DFT results

formula, theory, remark, result
"Si–Ti–O glass (30.3 at.% Si, 3 at.% Ti and 66.7 at.% O)", r2SCAN with HSE06's shift, a learned potential made the glass, RI at 633 nm 1.527
"Si–Al–Y–O–N glass (20.6 at.% Si, 12.5 at.% Al, 7.3 at.% Y, 37.6 at.% O and 22.1 at.% N)", r2SCAN, a learned potential made the glass, energy of formation per atom -2.40 eV per atom
amorphous Sb25Ga24Te51, r2SCAN, a learned potential made the glass, ε(0) 28.4
GeAsSe glass (atomic ratio Ge:As:Se = 40:29:31), r2SCAN with HSE06's shift, "a learned potential made the glass; this method failed a lab check: Tauc gap, between like materials", theoretical Tauc gap 0.568 eV